C52H46Se4 in P-1, #2 / TM (remark: doubtful) / mean electron mass: 8.73 electron masses
Cd3SnS3Te in Amm2 / DFT (LDA) (remark: doubtful: it includes the strain energy of another functional's geometry) / energy of formation: -0.43 eV per atom
Pd2Co3Pt2Ni in I-4m2, #119 / DFT-r2SCAN / net moment: 1.09 μB per atom
Ti2TaMo5 in I4/mmm, #139 / DFT (LDA) / density of states within about 0.4 eV of the Fermi level: 1.052 states/eV per atom
TaPCl in Cm, +1% biaxial strain in the (001) plane / r2SCAN+D3(BJ) / longest distance from Ta to its first shell of neighbours: 2.692 Å / strain normal to the (001) plane: -0.889 %
Ag2Cu2O3 in I41/amd, #141, at 9 gigapascals / MS1 (remark: doubtful) / density of states within about 0.4 eV of the Fermi level: 0.441 states/eV per atom / largest spin moment on one atom: 0.000 μB
C8H10P2 in P21/c, #14 / r2SCAN+D3(BJ) / lattice constant a: 6.467 Å / lattice constant b: 7.733 Å / lattice constant c: 9.601 Å / density: 1.270 g/cm³ / mean distance to the nearest neighbour: 1.175 Å / β of the conventional cell: 113.7 °
GaAlNBi in Pmn21 / DFT-r2SCAN / reflectance at 589 nm: 48.67 % / refractive index at 589 nm: 2.086 / extinction coefficient at 589 nm: 2.595 / refractive index at 193 nm: 1.305 / extinction coefficient at 193 nm: 1.861
Al3BNP3 in Cm, #8, biaxial ε∥ = -1%, (010) plane / mBEEF / calculated band gap: 0.85 eV
RaPdCl6 in R-3m, #166 / BEEF-vdW / energy of formation: -1.30 eV per atom
Pd2Pt6In in Imm2, #44, biaxial ε∥ = +0.75%, (100) plane / DFT-r2SCAN / density of states within about 0.2 eV of the Fermi level: 0.973 states/eV per atom / energy relative to the unstrained cell: 1.015 meV/atom / mean in-plane stress, positive in tension: 1.259 GPa
RuAuF6 in R-3, #148 / DFT (LDA) / net moment: 0.36 μB per atom